α-cristobalite SiO2(101) with 4.9 single silanols per nm², band of the O-H stretch of OH bonded to Si (one mode per cell) at the reacting site after the step O-SiH2I* + H2O → O-SiH2(OH)* + HI (earlier: SiH2I2 binds at O-H and loses I as HI), 1.6 nm² cell by rev-vdW-DF2 (remark: the product may have lower forms) => average length of the bonds undergoing the stretching vibration 0.976 angstrom